Calculated properties

When a (001)-oriented surface of tetragonal Mg5TeSe4 in I-4m2, #119 (half a plane of Te termination above Mg, from the bulk band edges) is calculated with r²SCAN+rVV10, the ionization potential is 7.21 eV.